cesium mercury indium bromide (CsHg$_2$InBr$_8$) (space group P$\bar{1}$) was studied in r2SCAN+rVV10, where its In 5p PDOS per atom integrated over occupied states equals 1.5, its Br 4p PDOS per atom integrated over occupied states equals 5.5 and its VBM-referenced center of mass of the occupied Br 4p partial DOS equals -1.52 eV.